Simulation summary

We ran DFT (r2SCAN) on the (10-1) face of triclinic AgTiF$_{6}$ (P-1) (a half layer of Ag termination above F, from the bulk band edges) and found that its valence band maximum below the vacuum level is 8.80 eV.

When the (100) face of cubic TiCr$_{2}$ (Fd-3m) (a half layer of Cr termination above Ti) is calculated with DFT (r2SCAN), the Δz of surface Cr (positive away from the slab center) is -0.14 Å.

When a molybdenum-on-indium antisite in tetragonal In$_{2}$MoO$_{6}$ (P4$_{2}$/mnm) (under the most favorable growth conditions for the defect) is calculated with r2SCAN with HSE06 band edges (remark: further charges may be stable; Its formation energy is below zero at every Fermi level, so either the crystal takes up this defect in bulk, or a competing phase that would limit it isn't listed), the formation energy (E$_{F}$ = E$_{g}$/2) is -4.25 eV.

We ran r2SCAN+U on the (010) face of triclinic Nd$_{2}$Co(SO$_{4}$)$_{2}$(TeO$_{3}$)$_{2}$ (P-1) (O termination above O and O) (remark: 4f levels left out) and found that its azimuthally averaged tensile surface stress is 0.3 N/m.

We ran r2SCAN+rVV10 with HSE06 band edges on fluorine on the selenium site in triclinic Rb$_{3}$GePSe$_{7}$ (P-1) (crystallographic site 2i, (x, y, z) = (0.46, 0.08, 0.28)) and found that its (+/0) thermodynamic transition level above the valence band edge is 1.21 eV and its donor ionization energy (+/0) is 1.29 eV.

We ran DFT (r2SCAN) on the (110) face of L12 PdCu$_{3}$ (a half layer of Cu termination above PdCu) and found that its Δz of surface Cu (positive away from the slab center) is -0.20 Å.

We ran DFT (r2SCAN) on a neutral lead monovacancy in orthorhombic Pb$_{2}$O(CO$_{3}$) (dilead oxycarbonate) (P2$_{1}$2$_{1}$2$_{1}$) (4a site (0.05, 0.24, 0.65), Pb-rich conditions) and found that its change in total magnetic moment is 0.0 μ_B.

When the (21-1) face of monoclinic Gd$_{3}$Y$_{13}$O$_{24}$ (C2) (3 O termination above 3 O, 3 O, 3 O and GdY$_{5}$ and, on the other side, 3 O termination above 3 O, 3 O, 3 O and Gd$_{2}$Y$_{4}$) is calculated with DFT (r2SCAN), the averaged surface energy E$_{surf}$ is 1.05 J/m2, the occupied surface-state level above the bulk VBM is 0.45 eV, the unoccupied surface-state depth (E$_{c}$ − E$_{ss}$) is 0.44 eV and the azimuthally averaged mean surface stress (tensile > 0) is 0.8 N/m.